crystal & space group & method & heat of formation [eV atom⁻¹] \\
\hline
TiZrVTe6 & Cm & r²SCAN+rVV10 & -0.77 \\
AgSc$_4$AlSe$_8$ & P-42m & MS2 & -1.22 \\
MgYIr$_4$ & F-43m & MACE-MPA-0 (machine-learned potential) & -0.53 \\
NbCu & P4/mmm & AM05 & 0.09 \\
YPt$_3$B$_2$ & P6/mmm & DFT-LDA & -0.60 \\
Na$_3$NbO$_8$ & I-42m & DFT (PBEsol) & -1.38 \\
WMo$_2$VO$_8$ & P2/m & DFT (PBEsol) & -2.07 \\
Ir$_2$CuAl & P4/mmm & vdW-DF-C09 & -0.40 \\
ordered MnIn$_{0.2}$Al$_{0.8}$ & P4/mmm & MACE-MPA-0 (machine-learned potential) & -0.19 \\
BAl$_2$Sb$_2$As & P3m1 & DFT (PBEsol) & 0.29 \\
MnRhCoGe & F-43m & DFT (r2SCAN) & -0.43 \\
Sc$_4$AgMg$_2$In & R-3m & SOGGA & -0.23 \\